Relaxed structures from a DFT study of an ordered alloy with Mn on 1 of 8 In sites in InP (F-43m); neutral In7MnP8 cell of symmetry F-43m, in tension along [111]

They can include metastable forms, forms that only their symmetry keeps from distorting, and reference structures, such as a clean host or a free molecule. Many lattices were held, and may come from another functional.

The crystal with its guest (In7MnP8, net moment 4 μB), relaxed in r2SCAN with the lattice free:
{"group": "R3m", "cell": {"a": 8.283, "c": 20.289}, "sites": [["In", "3a", 0, 0, 0.5], ["In", "9b", 0.0021, 0.501, 0.4995], ["In", "9b", 0.1677, 0.3354, 0.3339], ["Mn", "3a", 0, 0, 0.9999], ["P", "3a", 0, 0, 0.3749], ["P", "3a", 0, 0, 0.8802], ["P", "9b", 0.0004, 0.5002, 0.8751], ["P", "9b", 0.1736, 0.3473, 0.7066]]}

The crystal with its guest (In7MnP8, net moment 4 μB), relaxed in r2SCAN with its tensile strain held at 1% and its other strains free:
{"group": "R3m", "cell": {"a": 8.262, "c": 20.492}, "sites": [["In", "3a", 0, 0, 0.5003], ["In", "9b", 0.0019, 0.501, 0.9999], ["In", "9b", 0.1679, 0.3357, 0.8342], ["Mn", "3a", 0, 0, 0.0005], ["P", "3a", 0, 0, 0.1197], ["P", "3a", 0, 0, 0.6247], ["P", "9b", 0.0141, 0.507, 0.6263], ["P", "9b", 0.1669, 0.3338, 0.458]]}

The crystal with its guest (In7MnP8, net moment 4 μB), relaxed in r2SCAN with its tensile strain held at 2.5% and its other strains free:
{"group": "R3m", "cell": {"a": 8.23, "c": 20.796}, "sites": [["In", "3a", 0, 0, 0.5005], ["In", "9b", 0.0016, 0.5008, 0.0005], ["In", "9b", 0.1681, 0.3361, 0.8347], ["Mn", "3a", 0, 0, 0.0012], ["P", "3a", 0, 0, 0.1195], ["P", "3a", 0, 0, 0.624], ["P", "9b", 0.0143, 0.5071, 0.6256], ["P", "9b", 0.167, 0.3341, 0.4575]]}

The crystal with its guest (In7MnP8, net moment 4 μB), relaxed in r2SCAN with its tensile strain held at 5% and its other strains free:
{"group": "R3m", "cell": {"a": 8.181, "c": 21.304}, "sites": [["In", "3a", 0, 0, 0.4992], ["In", "9b", 0.0035, 0.5017, 0.498], ["In", "9b", 0.1672, 0.3343, 0.3319], ["Mn", "3a", 0, 0, 0.9977], ["P", "3a", 0, 0, 0.377], ["P", "3a", 0, 0, 0.8807], ["P", "9b", 0.0012, 0.5006, 0.8765], ["P", "9b", 0.174, 0.3479, 0.7087]]}

The crystal with its guest (In7MnP8, net moment 4 μB), relaxed in r2SCAN with its tensile strain held at 7.5% and its other strains free:
{"group": "R3m", "cell": {"a": 8.134, "c": 21.811}, "sites": [["In", "3a", 0, 0, 0.499], ["In", "9b", 0.0041, 0.502, 0.4975], ["In", "9b", 0.1668, 0.3337, 0.3312], ["Mn", "3a", 0, 0, 0.9969], ["P", "3a", 0, 0, 0.3778], ["P", "3a", 0, 0, 0.8808], ["P", "9b", 0.0014, 0.5007, 0.877], ["P", "9b", 0.1741, 0.3482, 0.7094]]}

The crystal with its guest (In7MnP8, net moment 4.1 μB), relaxed in r2SCAN with its tensile strain held at 10% and its other strains free:
{"group": "R3m", "cell": {"a": 8.099, "c": 22.318}, "sites": [["In", "3a", 0, 0, 0.5009], ["In", "9b", 0.0003, 0.5001, 0.0024], ["In", "9b", 0.1688, 0.3375, 0.8363], ["Mn", "3a", 0, 0, 0.0036], ["P", "3a", 0, 0, 0.1195], ["P", "3a", 0, 0, 0.6217], ["P", "9b", 0.0151, 0.5076, 0.6235], ["P", "9b", 0.1676, 0.3353, 0.4559]]}

The crystal with its guest (In7MnP8, net moment 4.1 μB), relaxed in r2SCAN with its tensile strain held at 12.5% and its other strains free:
{"group": "R3m", "cell": {"a": 8.079, "c": 22.825}, "sites": [["In", "3a", 0, 0, 0.4991], ["In", "9b", 0.0039, 0.502, 0.4969], ["In", "9b", 0.1667, 0.3334, 0.331], ["Mn", "3a", 0, 0, 0.9961], ["P", "3a", 0, 0, 0.3785], ["P", "3a", 0, 0, 0.8799], ["P", "9b", 0.002, 0.501, 0.8776], ["P", "9b", 0.1743, 0.3487, 0.7099]]}

The crystal with its guest (In7MnP8, net moment 4.1 μB), relaxed in r2SCAN with its tensile strain held at 15% and its other strains free:
{"group": "R3m", "cell": {"a": 8.064, "c": 23.333}, "sites": [["In", "3a", 0, 0, 0.4994], ["In", "9b", 0.0038, 0.5019, 0.4971], ["In", "9b", 0.1667, 0.3334, 0.3313], ["Mn", "3a", 0, 0, 0.9963], ["P", "3a", 0, 0, 0.3783], ["P", "3a", 0, 0, 0.8789], ["P", "9b", 0.0022, 0.5011, 0.8774], ["P", "9b", 0.1745, 0.3489, 0.7099]]}

The crystal with its guest (In7MnP8, net moment 4.2 μB), relaxed in r2SCAN with its tensile strain held at 20% and its other strains free:
{"group": "R3m", "cell": {"a": 8.064, "c": 24.347}, "sites": [["In", "3a", 0, 0, 0.4978], ["In", "9b", 0.167, 0.334, 0.3336], ["In", "9b", 0.1681, 0.3363, 0.8358], ["Mn", "3a", 0, 0, 0.0014], ["P", "3a", 0, 0, 0.1245], ["P", "3a", 0, 0, 0.6225], ["P", "9b", 0.0156, 0.5078, 0.6245], ["P", "9b", 0.1685, 0.3369, 0.4573]]}

The crystal with its guest (In7MnP8, net moment 4.3 μB), relaxed in r2SCAN with its tensile strain held at 22.5% and its other strains free:
{"group": "R3m", "cell": {"a": 8.086, "c": 24.854}, "sites": [["In", "3a", 0, 0, 0.5077], ["In", "9b", 0.0009, 0.5004, 0.0022], ["In", "9b", 0.0035, 0.5018, 0.4955], ["Mn", "3a", 0, 0, 0.0038], ["P", "3a", 0, 0, 0.3755], ["P", "3a", 0, 0, 0.8712], ["P", "9b", 0.008, 0.504, 0.8738], ["P", "9b", 0.1732, 0.3465, 0.7091]]}

The crystal with its guest (In7MnP8, net moment 4.2 μB), relaxed in r2SCAN with its tensile strain held at 17.5% and its other strains free:
{"group": "R3m", "cell": {"a": 8.059, "c": 23.84}, "sites": [["In", "3a", 0, 0, 0.4992], ["In", "9b", 0.1669, 0.3337, 0.3348], ["In", "9b", 0.1685, 0.3369, 0.8362], ["Mn", "3a", 0, 0, 0.0025], ["P", "3a", 0, 0, 0.1226], ["P", "3a", 0, 0, 0.6221], ["P", "9b", 0.0154, 0.5077, 0.6238], ["P", "9b", 0.1682, 0.3364, 0.4564]]}

The crystal with its guest (In7MnP8, net moment 4 μB), relaxed in PBEsol with the lattice free:
{"group": "F-43m", "cell": {"a": 11.624}, "sites": [["In", "4b", 0, 0, 0.5], ["In", "24g", 0.0019, 0.25, 0.25], ["Mn", "4a", 0, 0, 0], ["P", "16e", 0.1174, 0.1174, 0.1174], ["P", "16e", 0.1251, 0.1251, 0.6251]]}

The crystal with its guest (In7MnP8, net moment 4 μB), relaxed in PBEsol with its tensile strain held at 1% and its other strains free:
{"group": "R3m", "cell": {"a": 8.198, "c": 20.336}, "sites": [["In", "3a", 0, 0, 0.4997], ["In", "9b", 0.0028, 0.5014, 0.4991], ["In", "9b", 0.1678, 0.3357, 0.3335], ["Mn", "3a", 0, 0, 0.9996], ["P", "3a", 0, 0, 0.3753], ["P", "3a", 0, 0, 0.8827], ["P", "9b", 0.0005, 0.5003, 0.8754], ["P", "9b", 0.1768, 0.3537, 0.7063]]}

The crystal with its guest (In7MnP8, net moment 4 μB), relaxed in PBEsol with its tensile strain held at 2.5% and its other strains free:
{"group": "R3m", "cell": {"a": 8.165, "c": 20.638}, "sites": [["In", "3a", 0, 0, 0.4994], ["In", "9b", 0.0032, 0.5016, 0.4986], ["In", "9b", 0.1677, 0.3353, 0.3328], ["Mn", "3a", 0, 0, 0.9988], ["P", "3a", 0, 0, 0.3761], ["P", "3a", 0, 0, 0.8829], ["P", "9b", 0.0008, 0.5004, 0.8758], ["P", "9b", 0.177, 0.3539, 0.707]]}

The crystal with its guest (In7MnP8, net moment 4 μB), relaxed in PBEsol with its tensile strain held at 5% and its other strains free:
{"group": "R3m", "cell": {"a": 8.115, "c": 21.141}, "sites": [["In", "3a", 0, 0, 0.5009], ["In", "9b", 0.0013, 0.5006, 0.0014], ["In", "9b", 0.1686, 0.3372, 0.8354], ["Mn", "3a", 0, 0, 0.0023], ["P", "3a", 0, 0, 0.1169], ["P", "3a", 0, 0, 0.6228], ["P", "9b", 0.0213, 0.5106, 0.6254], ["P", "9b", 0.1672, 0.3345, 0.4568]]}

The crystal with its guest (In7MnP8, net moment 4 μB), relaxed in PBEsol with its tensile strain held at 7.5% and its other strains free:
{"group": "R3m", "cell": {"a": 8.066, "c": 21.644}, "sites": [["In", "3a", 0, 0, 0.4991], ["In", "9b", 0.0043, 0.5021, 0.4973], ["In", "9b", 0.1669, 0.3339, 0.3312], ["Mn", "3a", 0, 0, 0.9967], ["P", "3a", 0, 0, 0.3782], ["P", "3a", 0, 0, 0.883], ["P", "9b", 0.0017, 0.5009, 0.8771], ["P", "9b", 0.1777, 0.3554, 0.7087]]}

The crystal with its guest (In7MnP8, net moment 4 μB), relaxed in PBEsol with its tensile strain held at 10% and its other strains free:
{"group": "R3m", "cell": {"a": 8.028, "c": 22.148}, "sites": [["In", "3a", 0, 0, 0.5013], ["In", "9b", 0.0004, 0.5002, 0.0027], ["In", "9b", 0.169, 0.3379, 0.8363], ["Mn", "3a", 0, 0, 0.0037], ["P", "3a", 0, 0, 0.117], ["P", "3a", 0, 0, 0.6214], ["P", "9b", 0.0224, 0.5112, 0.6241], ["P", "9b", 0.1676, 0.3352, 0.4558]]}

The crystal with its guest (In7MnP8, net moment 4 μB), relaxed in PBEsol with its tensile strain held at 12.5% and its other strains free:
{"group": "R3m", "cell": {"a": 7.999, "c": 22.651}, "sites": [["In", "3a", 0, 0, 0.5015], ["In", "9b", 0.0004, 0.5002, 0.003], ["In", "9b", 0.169, 0.338, 0.8363], ["Mn", "3a", 0, 0, 0.0039], ["P", "3a", 0, 0, 0.1171], ["P", "3a", 0, 0, 0.6212], ["P", "9b", 0.0225, 0.5113, 0.6238], ["P", "9b", 0.1676, 0.3352, 0.4556]]}

The crystal with its guest (In7MnP8, net moment 4.1 μB), relaxed in PBEsol with its tensile strain held at 15% and its other strains free:
{"group": "R3m", "cell": {"a": 7.977, "c": 23.154}, "sites": [["In", "3a", 0, 0, 0.4986], ["In", "9b", 0.0046, 0.5023, 0.4971], ["In", "9b", 0.1668, 0.3336, 0.3304], ["Mn", "3a", 0, 0, 0.996], ["P", "3a", 0, 0, 0.3789], ["P", "3a", 0, 0, 0.8821], ["P", "9b", 0.002, 0.501, 0.8778], ["P", "9b", 0.1782, 0.3564, 0.7095]]}

The crystal with its guest (In7MnP8, net moment 4.1 μB), relaxed in PBEsol with its tensile strain held at 17.5% and its other strains free:
{"group": "R3m", "cell": {"a": 7.966, "c": 23.658}, "sites": [["In", "3a", 0, 0, 0.4993], ["In", "9b", 0.0002, 0.5001, 0.9974], ["In", "9b", 0.0042, 0.5021, 0.4974], ["Mn", "3a", 0, 0, 0.9963], ["P", "3a", 0, 0, 0.3789], ["P", "3a", 0, 0, 0.8808], ["P", "9b", 0.0023, 0.5012, 0.8776], ["P", "9b", 0.1785, 0.357, 0.7092]]}

The crystal with its guest (In7MnP8, net moment 4.1 μB), relaxed in PBEsol with its tensile strain held at 20% and its other strains free:
{"group": "R3m", "cell": {"a": 7.968, "c": 24.161}, "sites": [["In", "3a", 0, 0, 0.4995], ["In", "9b", 0.1671, 0.3341, 0.3353], ["In", "9b", 0.1684, 0.3369, 0.8354], ["Mn", "3a", 0, 0, 0.0028], ["P", "3a", 0, 0, 0.1209], ["P", "3a", 0, 0, 0.6215], ["P", "9b", 0.024, 0.512, 0.6249], ["P", "9b", 0.168, 0.3361, 0.4561]]}

The crystal with its guest (In7MnP8, net moment 4.1 μB), relaxed in PBEsol with its tensile strain held at 22.5% and its other strains free:
{"group": "R3m", "cell": {"a": 7.986, "c": 24.664}, "sites": [["In", "3a", 0, 0, 0.5025], ["In", "9b", 0.0014, 0.5007, 0.999], ["In", "9b", 0.0027, 0.5013, 0.4989], ["Mn", "3a", 0, 0, 0.9989], ["P", "3a", 0, 0, 0.3777], ["P", "3a", 0, 0, 0.8763], ["P", "9b", 0.0033, 0.5017, 0.8764], ["P", "9b", 0.1785, 0.3571, 0.7073]]}

The crystal with its guest (In7MnP8, net moment 4.1 μB), relaxed in PBEsol with its tensile strain held at 21.25% and its other strains free:
{"group": "R3m", "cell": {"a": 7.976, "c": 24.413}, "sites": [["In", "3a", 0, 0, 0.5015], ["In", "9b", 0.0011, 0.5006, 0.9985], ["In", "9b", 0.0031, 0.5016, 0.4984], ["Mn", "3a", 0, 0, 0.9981], ["P", "3a", 0, 0, 0.3781], ["P", "3a", 0, 0, 0.8777], ["P", "9b", 0.0031, 0.5015, 0.8768], ["P", "9b", 0.1786, 0.3572, 0.7079]]}

The crystal with its guest (In7MnP8, net moment 4.1 μB), relaxed in PBEsol with its tensile strain held at 19.11% and its other strains free:
{"group": "R3m", "cell": {"a": 7.967, "c": 23.982}, "sites": [["In", "3a", 0, 0, 0.5003], ["In", "9b", 0.0007, 0.5004, 0.9977], ["In", "9b", 0.0039, 0.502, 0.4977], ["Mn", "3a", 0, 0, 0.9971], ["P", "3a", 0, 0, 0.3786], ["P", "3a", 0, 0, 0.8796], ["P", "9b", 0.0029, 0.5014, 0.8774], ["P", "9b", 0.1784, 0.3568, 0.7087]]}

The crystal with its guest (In7MnP8, net moment 4 μB), relaxed in RPBE with the lattice free:
{"group": "F-43m", "cell": {"a": 11.911}, "sites": [["In", "4b", 0, 0, 0.5], ["In", "24g", 0.0014, 0.25, 0.75], ["Mn", "4a", 0, 0, 0], ["P", "16e", 0.1186, 0.1186, 0.8814], ["P", "16e", 0.1251, 0.1251, 0.3749]]}

The crystal with its guest (In7MnP8, net moment 4 μB), relaxed in RPBE with its tensile strain held at 1% and its other strains free:
{"group": "R3m", "cell": {"a": 8.402, "c": 20.837}, "sites": [["In", "3a", 0, 0, 0.4997], ["In", "9b", 0.0022, 0.5011, 0.4993], ["In", "9b", 0.1675, 0.3351, 0.3334], ["Mn", "3a", 0, 0, 0.9996], ["P", "3a", 0, 0, 0.3753], ["P", "3a", 0, 0, 0.8815], ["P", "9b", 0.0003, 0.5001, 0.8753], ["P", "9b", 0.1752, 0.3504, 0.7067]]}

The crystal with its guest (In7MnP8, net moment 4 μB), relaxed in RPBE with its tensile strain held at 2.5% and its other strains free:
{"group": "R3m", "cell": {"a": 8.374, "c": 21.146}, "sites": [["In", "3a", 0, 0, 0.4995], ["In", "9b", 0.0026, 0.5013, 0.4989], ["In", "9b", 0.1674, 0.3347, 0.3328], ["Mn", "3a", 0, 0, 0.9991], ["P", "3a", 0, 0, 0.3759], ["P", "3a", 0, 0, 0.8816], ["P", "9b", 0.0005, 0.5002, 0.8757], ["P", "9b", 0.1753, 0.3506, 0.7072]]}

The crystal with its guest (In7MnP8, net moment 4 μB), relaxed in RPBE with its tensile strain held at 5% and its other strains free:
{"group": "R3m", "cell": {"a": 8.329, "c": 21.662}, "sites": [["In", "3a", 0, 0, 0.4993], ["In", "9b", 0.0033, 0.5017, 0.4983], ["In", "9b", 0.1671, 0.3341, 0.332], ["Mn", "3a", 0, 0, 0.9982], ["P", "3a", 0, 0, 0.3768], ["P", "3a", 0, 0, 0.8817], ["P", "9b", 0.0008, 0.5004, 0.8762], ["P", "9b", 0.1755, 0.3511, 0.7081]]}

The crystal with its guest (In7MnP8, net moment 4 μB), relaxed in RPBE with its tensile strain held at 7.5% and its other strains free:
{"group": "R3m", "cell": {"a": 8.291, "c": 22.178}, "sites": [["In", "3a", 0, 0, 0.4992], ["In", "9b", 0.0038, 0.5019, 0.498], ["In", "9b", 0.1668, 0.3335, 0.3314], ["Mn", "3a", 0, 0, 0.9976], ["P", "3a", 0, 0, 0.3775], ["P", "3a", 0, 0, 0.8815], ["P", "9b", 0.0011, 0.5006, 0.8766], ["P", "9b", 0.1758, 0.3516, 0.7087]]}

The crystal with its guest (In7MnP8, net moment 4 μB), relaxed in RPBE with its tensile strain held at 10% and its other strains free:
{"group": "R3m", "cell": {"a": 8.261, "c": 22.694}, "sites": [["In", "3a", 0, 0, 0.5007], ["In", "9b", 0.1667, 0.3335, 0.3356], ["In", "9b", 0.1687, 0.3374, 0.8355], ["Mn", "3a", 0, 0, 0.0026], ["P", "3a", 0, 0, 0.1189], ["P", "3a", 0, 0, 0.6223], ["P", "9b", 0.0187, 0.5094, 0.6244], ["P", "9b", 0.1674, 0.3348, 0.4564]]}

The crystal with its guest (In7MnP8, net moment 4 μB), relaxed in RPBE with its tensile strain held at 12.5% and its other strains free:
{"group": "R3m", "cell": {"a": 8.241, "c": 23.209}, "sites": [["In", "3a", 0, 0, 0.4995], ["In", "9b", 0.0004, 0.5002, 0.9977], ["In", "9b", 0.0041, 0.5021, 0.4979], ["Mn", "3a", 0, 0, 0.9976], ["P", "3a", 0, 0, 0.3778], ["P", "3a", 0, 0, 0.8804], ["P", "9b", 0.0017, 0.5008, 0.877], ["P", "9b", 0.1761, 0.3522, 0.709]]}

The crystal with its guest (In7MnP8, net moment 4 μB), relaxed in RPBE with its tensile strain held at 15% and its other strains free:
{"group": "R3m", "cell": {"a": 8.235, "c": 23.725}, "sites": [["In", "3a", 0, 0, 0.5003], ["In", "9b", 0.0007, 0.5003, 0.998], ["In", "9b", 0.0039, 0.5019, 0.4983], ["Mn", "3a", 0, 0, 0.9984], ["P", "3a", 0, 0, 0.3775], ["P", "3a", 0, 0, 0.8792], ["P", "9b", 0.0019, 0.5009, 0.8766], ["P", "9b", 0.176, 0.3521, 0.7086]]}

The crystal with its guest (In7MnP8, net moment 4 μB), relaxed in RPBE with its tensile strain held at 17.5% and its other strains free:
{"group": "R3m", "cell": {"a": 8.236, "c": 24.241}, "sites": [["In", "3a", 0, 0, 0.4984], ["In", "9b", 0.1673, 0.3345, 0.3348], ["In", "9b", 0.1684, 0.3369, 0.8344], ["Mn", "3a", 0, 0, 0], ["P", "3a", 0, 0, 0.1227], ["P", "3a", 0, 0, 0.6231], ["P", "9b", 0.0186, 0.5093, 0.6255], ["P", "9b", 0.1678, 0.3357, 0.4574]]}

The crystal with its guest (In7MnP8, net moment 4 μB), relaxed in RPBE with its tensile strain held at 20% and its other strains free:
{"group": "R3m", "cell": {"a": 8.256, "c": 24.757}, "sites": [["In", "3a", 0, 0, 0.4834], ["In", "9b", 0.1698, 0.3397, 0.8377], ["In", "9b", 0.17, 0.3399, 0.3368], ["Mn", "3a", 0, 0, 0.9865], ["P", "3a", 0, 0, 0.13], ["P", "3a", 0, 0, 0.6274], ["P", "9b", 0.0116, 0.5058, 0.6253], ["P", "9b", 0.1726, 0.3452, 0.4577]]}

The crystal with its guest (In7MnP8, net moment 4 μB), relaxed in RPBE with its tensile strain held at 18.75% and its other strains free:
{"group": "R3m", "cell": {"a": 8.244, "c": 24.499}, "sites": [["In", "3a", 0, 0, 0.5029], ["In", "9b", 0.0017, 0.5008, 0.999], ["In", "9b", 0.0033, 0.5016, 0.4994], ["Mn", "3a", 0, 0, 0.0015], ["P", "3a", 0, 0, 0.3763], ["P", "3a", 0, 0, 0.8759], ["P", "9b", 0.0028, 0.5014, 0.8755], ["P", "9b", 0.1759, 0.3517, 0.7072]]}

The crystal with its guest (In7MnP8, net moment 4 μB), relaxed in RPBE with its tensile strain held at 16.31% and its other strains free:
{"group": "R3m", "cell": {"a": 8.236, "c": 23.995}, "sites": [["In", "3a", 0, 0, 0.4985], ["In", "9b", 0.1673, 0.3346, 0.3352], ["In", "9b", 0.1687, 0.3373, 0.8349], ["Mn", "3a", 0, 0, 0.0002], ["P", "3a", 0, 0, 0.1221], ["P", "3a", 0, 0, 0.6228], ["P", "9b", 0.0182, 0.5091, 0.6251], ["P", "9b", 0.1679, 0.3359, 0.4571]]}
